HfCd2 [Fd-3m] was studied in PBEsol, where its bulk modulus equals 106 GPa.

Ga<sub>2</sub>AlAs<sub>3</sub> [C222] was studied in SevenNet-0 (machine-learned potential), where its bulk modulus equals 61 GPa.

When ZnS (F-43m) is measured, the bulk modulus is 75.2 GPa (sphalerite). zinc-blende ZnS was studied in PBE, where its bulk modulus equals 70 GPa.

Within MACE-MPA-0 (machine-learned potential), ordered Mg<sub>0.5</sub>Cd<sub>0.5</sub>O [P3m1] (cell parameters taken from MgZnO<sub>2</sub>) is found to have a bulk modulus of 203 GPa.